When the reaction N2H4* → 2 NH2* on Mo(110) precovered with 1.7 PhEt per nm² (1.75 nm² cell, PhEt: ethylbenzene) is calculated with r2SCAN+rVV10//rev-vdW-DF2 (remark: not checked against measurements; the search may have missed a lower arrangement of the layer), the ΔE_rxn (species adsorbed separately) is -3.04 eV.
We ran rev-vdW-DF2//r2SCAN+rVV10 on the reaction MoCl5 → MoCl4* + Cl* at a full inhibitor layer of aniline (bound by aniline → C6H6N* + ½ H2; 1.9 per nm²) on bare ruthenium(0001) (A = 1.57 nm² per cell) (remark: not checked against measurements; other bonds change too; the inhibitors move aside, over an unknown barrier) and found that its ΔEr for forming the adsorbed products from the non-interacting reactants is -4.62 eV.